At the r2SCAN meta-GGA level, C on Ga's site with added H near the interface of Si3N4 on the polar faces of GaN (5.7 Å into the GaN from interface 1, the Ga face, (0001), of GaN against Si3N4) (remark: one site in one model; the passivant doesn't stay bonded at the defect; not checked against measurements) shows a hydrogen binding energy (positive when bound, relative to the free atom) for a charge-conserving reaction at q = +1 of 2.50 eV, an energy cost of removing the bound H as a free atom with the Fermi energy at the valence band edge E_v of GaN of 4.26 eV and a hydrogen binding energy referenced to the isolated atom (Fermi energy at the center of the GaN bandgap, positive if favorable) of 3.08 eV.
According to HSE06 hybrid DFT, an O atom (bonded to 1 H at 0.97 Å, 1 Zn at 2.01 Å and 1 In at 2.10 Å; bonded to the added H; 6.7 Å into the amorphous InGaZnO4 from the interface) at interstitial H (charge +1; 6.8 Å into the amorphous InGaZnO4 from the interface) in a stack of amorphous InGaZnO₄ with an amorphous HfO₂ overlayer (remark: one small model of the interface) has an IAO partial charge on O in the ground state of -0.89 e.
At the r2SCAN meta-GGA level, a Zn atom (bonded to 4 O; 3.24 Å from the defect) at an O vacancy holding one H (charge -1; as H on metal; the missing O was bonded to 2 Ga and 2 Zn; nearest metals Ga at 1.1 Å, Ga at 1.7 Å, Zn at 2.3 Å, Zn at 2.4 Å and Zn at 3.5 Å) in non-crystalline Ga-Zn oxide of metal composition Ga:Zn = 1:1 (remark: not checked against measurements; a learned potential made the glass; metals trap two of the electrons; without the cell's charged background, about 0.2 eV higher per unit of positive charge; with the core hole its sign may differ) shows an initial-state Zn 1s core-level binding energy shift relative to the Zn average in the defect-free film of 0.30 eV and an initial-state Zn 1s core-level binding energy shift relative to the same atom in the defect-free structure of 0.03 eV.
At the RPBE level, an O vacancy near the interface of SiO₂ on Si₀.₇₅Ge₀.₂₅(001) strained to Si (2.0 Å into the amorphous SiO2 from interface 1, total charge 0, reaction: Si-Si + NH3 → Si-NH2 + H-Si) (remark: one path at one site in one model; an end point may not be fully relaxed; may include a change elsewhere in the stack; more than one step, with one saddle converged; the path dips below its end; not checked against measurements) shows a reverse barrier of 0.99 eV.
At the r2SCAN meta-GGA level, an O vacancy with added NH near the interface of amorphous Al₂O₃ on amorphous InGaZnO₄ (0.2 Å into the amorphous InGaZnO4 from interface 1) (remark: one site in one model; a lower structure may be missing; the passivant doesn't stay bonded at the defect; includes a wider rearrangement of the stack; an unsure charge correction; not checked against measurements) shows a reaction energy for passivation with N₂ and H₂ molecules as sources and sinks of atoms (negative if exothermic), E_F at mid-gap of amorphous InGaZnO₄ of 0.58 eV.
According to DFT (PBEsol), Fe_3/MgO(100) (clean surface) (lowest form found, unreacted with the surface) (remark: the same calculation in r2SCAN+rVV10 missed its lab check; a cluster changed between flat and heaped in this method; its magnetic state differs between methods; the flat form isn't level) has an E_b = [n E_adatom/slab − E_cluster/slab − (n − 1) E_slab]/n of 1.25 eV, a reaction energy for cluster(N) → cluster(N−1) + isolated adatom, all adsorbed of 1.97 eV, a formation energy per metal atom (reference: bulk metal) of 2.73 eV and a binding energy per atom relative to free atoms (positive = bound) of 2.93 eV.
According to HSE06 ΔSCF on r2SCAN+rVV10 geometries, an O atom (in OH; bonded to H, and to Si and Ge of the surface) of reacted H2O2 (split into OH (on Ge and Si) and OH (on Si)) on clean p(2×2)-reconstructed Si₀.₅Ge₀.₅(100) surface with asymmetric dimers (coverage 0.82 per nm²) (remark: one random arrangement of the alloy; other products may be lower) has a binding energy E_b of the oxygen 1s level with respect to the vacuum level of the surface without adsorbates (calibrated to one measured line) of 538.02 eV.
At the r2SCAN ΔSCF on r2SCAN+rVV10 geometries level, an O atom (in ClMoO2; bonded to Mo, and to Zr of the surface; O-Mo 1.78 Å, O-surface Zr 2.14 Å) of reacted MoO2Cl2 (split into ClMoO2 (on O and Zr) and Cl (on Zr)) on clean monoclinic ZrO₂(001) slab (coverage 0.93 per nm²) (remark: not checked against measurements; the surface is metastable, as it has a lower form; other products may be lower) shows an E_B(O 1s) − E_B(O 1s, O bonded to Mo in MoO₂Cl₂ gas) of -1.66 eV, an O 1s CLS in the initial-state approximation, relative to O bonded to Mo in isolated MoO₂Cl₂ molecules of -0.16 eV and a final-state contribution to the O 1s core-level shift relative to O bonded to Mo in gas-phase MoO₂Cl₂ of -1.50 eV.
According to RPBE//r2SCAN+rVV10, initially clean Rh(111) after adsorption of 12.1 N atoms per nm² (0.75 nm² cell) (remark: a rebuilt layer, which a real surface needn't reach; r2SCAN+rVV10 missed its lab check on level shifts; r2SCAN+rVV10's magnetism here may be an artefact) has a vacuum level relative to the Fermi level of 5.42 eV and a modification-induced work function change, ΔΦ of 0.44 eV.
At the B3LYP-D4/C-PCM level, the oxidative attack of aqueous ClO⁻ on the Si–Ge bond of the Si(GeH₃)₃–GeH₃ cluster model of SiGe (3 further explicit waters, etchant at 1 mol/L, one-step oxidation) (remark: this method missed its lab check; only the oxidant's O transfer was searched, and its Cl transfer may be much faster; ωB97M-V's barriers for Ge and SiGe are far above those from measured etch rates) shows a Gibbs energy change at 25 °C on going from the structure at the foot of the ωB97M-V barrier to the one at its top of 68.5 kJ/mol.
According to r2SCAN on HSE06 geometries, a B dopant on a Ga site paired with interstitial Ga in gallium nitride (charge 0, spin 1/2, about Cs symmetry, nucleus: Ga with 4 N at 1.97 to 2.01 Å, 2.5 Å from the atom with the most spin) has a ⁶⁹Ga nuclear quadrupole coupling eQV_zz/h of 11.7 MHz and a net unpaired spin inside the atomic Voronoi polyhedron of 0.013 electrons.
According to harmonic transition-state theory on RPBE//rev-vdW-DF2, acac_ad + H₂O₂_ad → Hacac_ad + OOH_ad on the (111) surface of Ni (Hacac: acetylacetone (enol), acac: acetylacetonate) (remark: only an estimate, as no saddle converged; a reactant or product has no intact minimum) has a 200 °C forward rate constant per site at unit coverages, log10(k/s⁻¹) of 5.3, a 300 °C forward rate constant per site at unit coverages, log10(k/s⁻¹) of 6.4 and a 400 °C forward rate constant per site at unit coverages, log10(k/s⁻¹) of 7.1.
According to harmonic transition-state theory on rev-vdW-DF2, CF₂O* dissociation to CFO* + F* at the (100) surface of iridium (remark: this method missed its lab check on barriers) has a 200 °C forward rate constant, log10(k/s⁻¹) of 11.8, a 300 °C forward rate constant, log10(k/s⁻¹) of 11.9, a 400 °C forward rate constant, log10(k/s⁻¹) of 12.0, a log10 of the reverse reaction rate per site in s⁻¹ at unit coverages and 300 °C of 4.0 and a log10 of the reactive sticking coefficient at 300 °C of -0.1.
At the LAK with a full core hole on r2SCAN geometries level, an O atom (of a hydroxyl; neighbours Ga at 1.97 Å (which has 5 O), Ga at 1.99 Å (6 O); H at 0.970 Å; 0.97 Å from the defect) at interstitial H (charge +1; as a hydroxyl; nearest metals Ga at 2.5 Å, Ga at 2.5 Å, Ga at 2.7 Å, Ga at 3.3 Å and Ga at 3.5 Å) in non-crystalline In-Ga oxide of metal composition In:Ga = 1:2 (1 eV broadening, energy scale calibrated to ZnO's measured peak) (remark: not checked against measurements; a learned potential made the glass) shows an O K-edge absorption cross section at the 1st of 2 peaks of 1.74 Mb and a X-ray absorption cross-section σ at the 2nd of 2 O K-edge peaks of 0.86 Mb.
At the HSE06 on r2SCAN geometries level, an O atom (bonded to 4 In; 2.64 Å from the defect) at an O vacancy (charge 0; the missing O was bonded to 3 In and 1 Zn; nearest metals In at 2.0 Å, In at 2.1 Å, Zn at 2.5 Å, In at 2.7 Å and Zn at 2.9 Å) in amorphous In-Ga-Zn-O (In:Ga:Zn = 3:1:1) (remark: such values missed their lab check; a learned potential made the glass; it may ionize in a larger cell; the sign means little, as η is near 1) shows a C_Q(¹⁷O) of 3.06 MHz.
At the r2SCAN+rVV10 level, the reaction O-AlMeCl* + H2O2 → O-AlCl(OMe)* + H2O (oxidant's insertion; following O-H* + AlMe2Cl → O-AlMeCl* + CH4; the grafted Al is bonded to one O and two OH of the surface) on hydroxylated α-phase Al₂O₃(0001) at 15.3 bridging OH per nm² (1.37 nm² cell) (remark: not checked against measurements; a structure isn't fully relaxed) shows a forward barrier from the adsorbed state of 0.51 eV, a transition-state energy relative to the separated reactants of -0.36 eV and a reverse barrier height measured from the adsorbed product state of 4.50 eV.